Simulation summary

| Crystal | Space group | Case | Functional | Remark | Result |
|---|---|---|---|---|---|
| 3C-SiC | - | Ge on the Si site (Ge_Si), neutral, 1e20 defects/cm³ | PBEsol (partly with r2SCAN force constants) + T-matrix and Boltzmann transport | the same calculation in r2SCAN missed its lab check | mode-averaged phonon-defect scattering rate at ν = 2 THz 0.24 ns⁻¹; mode-averaged phonon-defect scattering rate at ν = 3 THz 1.7 ns⁻¹; mode-averaged phonon-defect scattering rate at ν = 4 THz 9.5 ns⁻¹; mode-averaged phonon-defect scattering rate at ν = 6 THz 210 ns⁻¹; mode-averaged phonon-defect scattering rate at ν = 8 THz 89 ns⁻¹; mode-averaged phonon-defect scattering rate at ν = 12 THz 50 ns⁻¹ |
| BN | F-43m | interstitial H, charge -1, no free-carrier scattering, 1e20 defects/cm³ | r2SCAN + T-matrix and Boltzmann transport | this method missed its lab check on dopants that give free carriers; the defect's scattering is probably a little low | mode-averaged phonon-defect scattering rate at ν = 3 THz 0.18 ns⁻¹; mode-averaged phonon-defect scattering rate at ν = 4 THz 0.61 ns⁻¹; mode-averaged phonon-defect scattering rate at ν = 6 THz 4.3 ns⁻¹; mode-averaged phonon-defect scattering rate at ν = 8 THz 26 ns⁻¹; mode-averaged phonon-defect scattering rate at ν = 12 THz 210 ns⁻¹; mode-averaged phonon-defect scattering rate at ν = 16 THz 100 ns⁻¹ |
| β-Ga2O3 | C2/m | vacancy on O's site, threefold (two octahedral Ga neighbors) O site, neutral, 1e20 defects/cm³ | PBEsol (partly with r2SCAN force constants) + T-matrix and Boltzmann transport | the same calculation in r2SCAN missed its lab check; a lower structure may have been missed; this charge state may not be the stable one | mode-averaged phonon-defect scattering rate at ν = 1.5 THz 140 ns⁻¹; mode-averaged phonon-defect scattering rate at ν = 2 THz 25 ns⁻¹; mode-averaged phonon-defect scattering rate at ν = 3 THz 28 ns⁻¹; mode-averaged phonon-defect scattering rate at ν = 4 THz 50 ns⁻¹; mode-averaged phonon-defect scattering rate at ν = 6 THz 52 ns⁻¹ |
| zinc-blende GeSi | F-43m | Pd on Si's site, ordered model, neutral, 1e20 defects/cm³ | r2SCAN + T-matrix and Boltzmann transport | this method missed its lab check; rough, as its electronic state depends on the k-points; the real, disordered material conducts heat much less well; rough, as an atom is too loosely held to be harmonic | mode-averaged phonon-defect scattering rate at ν = 0.5 THz 48 ns⁻¹; mode-averaged phonon-defect scattering rate at ν = 1 THz 14 ns⁻¹; mode-averaged phonon-defect scattering rate at ν = 1.5 THz 55 ns⁻¹; mode-averaged phonon-defect scattering rate at ν = 2 THz 190 ns⁻¹; mode-averaged phonon-defect scattering rate at ν = 3 THz 110 ns⁻¹; mode-averaged phonon-defect scattering rate at ν = 4 THz 96 ns⁻¹ |
| wurtzite ZnO | P63mc | Be on Zn's site, neutral, 1e20 defects/cm³ | r2SCAN + T-matrix and Boltzmann transport | this method missed its lab check | mode-averaged phonon-defect scattering rate at ν = 1.5 THz 2.1 ns⁻¹; mode-averaged phonon-defect scattering rate at ν = 2 THz 5.2 ns⁻¹; mode-averaged phonon-defect scattering rate at ν = 3 THz 29 ns⁻¹; mode-averaged phonon-defect scattering rate at ν = 4 THz 44 ns⁻¹ |
| zinc-blende InP | F-43m | Sb on In's site, charge +2, no free-carrier scattering, 1e20 defects/cm³ | HSE06 (partly with r2SCAN force constants) + T-matrix and Boltzmann transport | the same calculation in r2SCAN missed its lab check on dopants that give free carriers; the defect's scattering is probably a little low | mode-averaged phonon-defect scattering rate at ν = 0.5 THz 0.0060 ns⁻¹; mode-averaged phonon-defect scattering rate at ν = 1 THz 0.11 ns⁻¹; mode-averaged phonon-defect scattering rate at ν = 1.5 THz 2.4 ns⁻¹; mode-averaged phonon-defect scattering rate at ν = 2 THz 37 ns⁻¹; mode-averaged phonon-defect scattering rate at ν = 3 THz 38 ns⁻¹ |
| GaP | - | Sn on the Ga site (Sn_Ga), charge +1, no free-carrier scattering, 1e20 defects/cm³ | HSE06 (partly with r2SCAN force constants) + T-matrix and Boltzmann transport | the same calculation in r2SCAN missed its lab check on dopants that give free carriers; the defect's scattering is probably a little low | mode-averaged phonon-defect scattering rate at ν = 0.5 THz 0.0049 ns⁻¹; mode-averaged phonon-defect scattering rate at ν = 1 THz 0.097 ns⁻¹; mode-averaged phonon-defect scattering rate at ν = 1.5 THz 0.74 ns⁻¹; mode-averaged phonon-defect scattering rate at ν = 2 THz 5.2 ns⁻¹; mode-averaged phonon-defect scattering rate at ν = 3 THz 40 ns⁻¹ |
| ZnInGaO4 | R3m | vanadium on the Zn site, ordered model, charge +3, no free-carrier scattering, 1e20 defects/cm³ | PBEsol (partly with r2SCAN force constants) + T-matrix and Boltzmann transport | the same calculation in r2SCAN missed its lab check on dopants that give free carriers; the defect's scattering is probably a little low; the real, disordered material conducts heat much less well | mode-averaged phonon-defect scattering rate at ν = 0.5 THz 0.097 ns⁻¹; mode-averaged phonon-defect scattering rate at ν = 1 THz 1.7 ns⁻¹; mode-averaged phonon-defect scattering rate at ν = 1.5 THz 12 ns⁻¹; mode-averaged phonon-defect scattering rate at ν = 2 THz 140 ns⁻¹; mode-averaged phonon-defect scattering rate at ν = 3 THz 76 ns⁻¹; mode-averaged phonon-defect scattering rate at ν = 4 THz 110 ns⁻¹ |
| C | Fd-3m | Al on a lattice site (Al_C), charge -1, no free-carrier scattering, 1e20 defects/cm³ | PBEsol (partly with r2SCAN force constants) + T-matrix and Boltzmann transport | the same calculation in r2SCAN missed its lab check on dopants that give free carriers | mode-averaged phonon-defect scattering rate at ν = 4 THz 0.29 ns⁻¹; mode-averaged phonon-defect scattering rate at ν = 6 THz 1.8 ns⁻¹; mode-averaged phonon-defect scattering rate at ν = 8 THz 9.2 ns⁻¹; mode-averaged phonon-defect scattering rate at ν = 12 THz 320 ns⁻¹; mode-averaged phonon-defect scattering rate at ν = 16 THz 150 ns⁻¹; mode-averaged phonon-defect scattering rate at ν = 24 THz 95 ns⁻¹ |
| zinc-blende BP | - | As at an interstitial site (As_i), charge -1, no free-carrier scattering, 1e20 defects/cm³ | r2SCAN + T-matrix and Boltzmann transport | this method missed its lab check on dopants that give free carriers | mode-averaged phonon-defect scattering rate at ν = 1.5 THz 0.36 ns⁻¹; mode-averaged phonon-defect scattering rate at ν = 2 THz 1.4 ns⁻¹; mode-averaged phonon-defect scattering rate at ν = 3 THz 14 ns⁻¹; mode-averaged phonon-defect scattering rate at ν = 4 THz 290 ns⁻¹; mode-averaged phonon-defect scattering rate at ν = 6 THz 170 ns⁻¹; mode-averaged phonon-defect scattering rate at ν = 8 THz 160 ns⁻¹ |
| MgO | Fm-3m | Bi on Mg's site, charge +1, no free-carrier scattering, 1e20 defects/cm³ | PBEsol (partly with r2SCAN force constants) + T-matrix and Boltzmann transport | the same calculation in r2SCAN missed its lab check on dopants that give free carriers; the defect's scattering is probably a little low | mode-averaged phonon-defect scattering rate at ν = 2 THz 12 ns⁻¹; mode-averaged phonon-defect scattering rate at ν = 3 THz 480 ns⁻¹; mode-averaged phonon-defect scattering rate at ν = 4 THz 180 ns⁻¹; mode-averaged phonon-defect scattering rate at ν = 6 THz 92 ns⁻¹; mode-averaged phonon-defect scattering rate at ν = 8 THz 150 ns⁻¹; mode-averaged phonon-defect scattering rate at ν = 12 THz 230 ns⁻¹ |
| diamond cubic Si | Fd-3m | Sb on Si's site, charge +1, no free-carrier scattering, 1e20 defects/cm³ | PBEsol (partly with r2SCAN force constants) + T-matrix and Boltzmann transport | the same calculation in r2SCAN missed its lab check on dopants that give free carriers | mode-averaged phonon-defect scattering rate at ν = 1 THz 0.47 ns⁻¹; mode-averaged phonon-defect scattering rate at ν = 1.5 THz 3.9 ns⁻¹; mode-averaged phonon-defect scattering rate at ν = 2 THz 36 ns⁻¹; mode-averaged phonon-defect scattering rate at ν = 3 THz 100 ns⁻¹; mode-averaged phonon-defect scattering rate at ν = 4 THz 55 ns⁻¹; mode-averaged phonon-defect scattering rate at ν = 6 THz 58 ns⁻¹ |
| GaN | - | H at an interstitial site (H_i), charge +1, no free-carrier scattering, 1e20 defects/cm³ | HSE06 (partly with r2SCAN force constants) + T-matrix and Boltzmann transport | the same calculation in r2SCAN missed its lab check on dopants that give free carriers; the defect's scattering is probably a little low; rough, as an atom is too loosely held to be harmonic | mode-averaged phonon-defect scattering rate at ν = 1 THz 0.65 ns⁻¹; mode-averaged phonon-defect scattering rate at ν = 1.5 THz 5.0 ns⁻¹; mode-averaged phonon-defect scattering rate at ν = 2 THz 33 ns⁻¹; mode-averaged phonon-defect scattering rate at ν = 3 THz 170 ns⁻¹; mode-averaged phonon-defect scattering rate at ν = 4 THz 72 ns⁻¹; mode-averaged phonon-defect scattering rate at ν = 6 THz 58 ns⁻¹ |
| GaAs | - | I on the As site (I_As), charge +2, no free-carrier scattering, 1e20 defects/cm³ | HSE06 (partly with r2SCAN force constants) + T-matrix and Boltzmann transport | the same calculation in r2SCAN missed its lab check on dopants that give free carriers; the defect's scattering is probably a little low | mode-averaged phonon-defect scattering rate at ν = 0.5 THz 0.048 ns⁻¹; mode-averaged phonon-defect scattering rate at ν = 1 THz 1.1 ns⁻¹; mode-averaged phonon-defect scattering rate at ν = 1.5 THz 14 ns⁻¹; mode-averaged phonon-defect scattering rate at ν = 2 THz 70 ns⁻¹; mode-averaged phonon-defect scattering rate at ν = 3 THz 46 ns⁻¹; mode-averaged phonon-defect scattering rate at ν = 4 THz 65 ns⁻¹ |
| alpha-Al2O3 | R-3c | Ce on the Al site (Ce_Al), charge +1, no free-carrier scattering, 1e20 defects/cm³ | HSE06 (partly with r2SCAN force constants) + T-matrix and Boltzmann transport | the same calculation in r2SCAN missed its lab check on dopants that give free carriers; the defect's scattering is probably a little low | mode-averaged phonon-defect scattering rate at ν = 2 THz 4.7 ns⁻¹; mode-averaged phonon-defect scattering rate at ν = 3 THz 280 ns⁻¹; mode-averaged phonon-defect scattering rate at ν = 4 THz 390 ns⁻¹; mode-averaged phonon-defect scattering rate at ν = 6 THz 140 ns⁻¹; mode-averaged phonon-defect scattering rate at ν = 8 THz 160 ns⁻¹; mode-averaged phonon-defect scattering rate at ν = 12 THz 190 ns⁻¹ |
| c-BAs | - | O on the As site (O_As), charge -1, 2 unpaired electrons, O relaxed off the site, no free-carrier scattering, 1e20 defects/cm³ | HSE06 (partly with r2SCAN force constants) + T-matrix and Boltzmann transport | the same calculation in r2SCAN missed its lab check on dopants that give free carriers; leaves out scattering by the defect's spin or reorientation; from a small supercell, whose images affect the defect strongly | mode-averaged phonon-defect scattering rate at ν = 1.5 THz 0.85 ns⁻¹; mode-averaged phonon-defect scattering rate at ν = 2 THz 2.8 ns⁻¹; mode-averaged phonon-defect scattering rate at ν = 3 THz 18 ns⁻¹; mode-averaged phonon-defect scattering rate at ν = 4 THz 77 ns⁻¹; mode-averaged phonon-defect scattering rate at ν = 6 THz 83 ns⁻¹; mode-averaged phonon-defect scattering rate at ν = 8 THz 88 ns⁻¹ |